Simulation summary

According to r2SCAN, a Zn atom (bonded to 3 O; to 4 O without the defect; 2.89 Å from the defect) at interstitial H (charge +1; as a hydroxyl; nearest metals Zn at 2.4 Å, Zn at 2.5 Å, Zn at 2.6 Å, Zn at 2.8 Å and Zn at 2.9 Å) in a-In–Ga–Zn–O with cation ratio In:Ga:Zn = 1:3:6 (remark: such values missed their lab check; a learned potential made the glass; includes a lasting rearrangement of the glass) has a ⁶⁷Zn C_Q of 54.6 MHz and a η (EFG) of 0.37.

According to transition-state theory on ωB97M(2)//PBE0-D3(BJ) with Lindemann falloff, the gas-phase reaction Al(Me-amd)(CH3)2 → Al(CH3)3 + CH3NCNCH3 (Me-amd: N,N'-dimethylacetamidinate) (remark: the same calculation in ωB97M-V missed its lab check on main-group rates; the saddle lies below the separated products; a bond opens before this saddle, over an unknown barrier) has an upper-limit log10 k (k in s⁻¹) at 300 °C with 100 Pa of N2 as bath gas of -9.6.

At the HISS level, H_i in a-In-Ga-Zn-O (In:Ga:Zn = 3:2:1) (structure 3, 174 atoms per cell) (remark: a learned potential made the glass; not checked against measurements) shows an energy below the CB edge at which the formation energies of the most stable +1 site and the most stable -1 site cross (hydride only for charge -1) of -0.73 eV and an E_CBM − ε(+1/-1), each charge state in its own ground-state site of -0.56 eV.

At the rev-vdW-DF2 level, the band of the bend of SiH bonded to three Si (2 modes per cell) at the reacting site after the step SiH3* → SiH* + H2(g) (at two bonded surface atoms (Si-SiH3 and Si-H)) on H-terminated Si(110) (apart from the reaction site) (lateral cell size 1.3 nm²) (remark: the product may have lower forms) shows an intensity-weighted harmonic frequency ΣI_iω_i/ΣI_i of 607 cm-1.